C at the asymmetric 35.4° grain boundary (1 -4 1)/(-11 -4 5) (Σ27) in bcc Mo, putative ground state, 6.33 solutes/nm² by RPBE (remark: not checked against measurements; the solute changed the boundary's structure) -> segregation energy per solute, mean, from its most favourable site in bulk Mo (negative if bound) -1.98 eV